| Formula | Symmetry | Case | experiment | Method | Theoretical band gap Eg [eV] |
|---|---|---|---|---|---|
| příbramite (CuSbSe2) | Pnma | - | band gap 1.09 eV (approximate value) | PBEsol | 0.46 |
| orthorhombic Na2CdCl4 (0 1 0) | Pbam | 17.7 Å thick | - | HSE06@PBE | 5.21 |
| rhombohedral HfTiC2 | R-3m | - | - | LDA | 0.00 |
| MgZnO2 | Pmc21 | - | Mg0.5Zn0.5O (alloy): band gap 4.5 eV (film, metastable solid solution) | revPBE+D3(BJ) | 2.22 |